Crystal  Space group  System  Method  Remark  Heat of formation [eV atom⁻¹]  experimental value
Ga5NSb4  Imm2, No. 44  -  MACE-MPA-0 (machine-learned potential)  -  -0.06  -
ZrTi2Nb2N5  R3m  -  WC  doubtful: it includes the strain energy of another functional's geometry  -1.62  -
GaAlBSb3  Cm, No. 8  -  rev-vdW-DF2  -  0.27  -
Au2Ge2Se5  P-3m1  -  DFT (PBE)  -  -0.05  -
SnGeO4  Cmmm  -  DFT (PBEsol)  -  -1.74  -
ZrMoSi2  R-3m, No. 166  -  PET-MAD-S 1.6 (machine-learned potential)  -  -0.28  -
anti-NiAs-type niobium nitride  -  started as P63/mmc (form 2)  DFT (PBE)  -  -1.15  NbN (phase not stated): formation enthalpy = -246.86 kJ/mol (298 K)
Sn5Si7  Cm, No. 8  -  RPBE  doubtful: it includes the strain energy of another functional's geometry  0.18  -
CoPdNi2  R3m  -  MACE-MPA-0 (machine-learned potential)  -  0.09  -
CaZn3O4  Cm  -  DFT (PBE)  -  -1.73  -
CdZnGeO4  Imma, No. 74  -  DFT (r2SCAN)  doubtful: it includes the strain energy of another functional's geometry  -1.58  -
ordered K0.5Na0.5TaS3  P4/mmm, No. 123  -  DFT (PBEsol)  -  -0.97  -
NbSiC2  P3m1, No. 156  -  DFT (PBEsol)  -  0.00  -
SnGe2S2O4  P1, No. 1  -  DFT (PBEsol)  -  -1.15  -
HfVO4  I41md, No. 109  -  DFT (PBE)  -  -2.86  -
ordered SrHf0.5Ti0.5O3  P4/mmm, No. 123  -  TPSS  doubtful: it includes the strain energy of another functional's geometry  -3.30  -
ordered Hf2Ga0.5Al0.5C  P-6m2, No. 187  -  DFT (PBEsol)  -  -0.79  -
FeTi2As2O10  P21/c  -  PBE+U  -  -2.41  -
ordered Ba0.5Sr0.5FBr  R-3m, No. 166  -  vdW-DF-C09  -  -3.27  -
PbGeSi14  P-4m2, No. 115  -  DFT (PBEsol)  -  0.09  -
InScZnO4  R3m  -  TPSS  doubtful: it includes the strain energy of another functional's geometry  -2.19  -
PdCuSn8  C222  -  DFT (PBE)  -  -0.10  -
ZnGa6SiN8  Pm  -  WC  -  -0.81  -
CdSnPBi  R3m  -  DFT (r2SCAN)  doubtful: it includes the strain energy of another functional's geometry  -0.04  -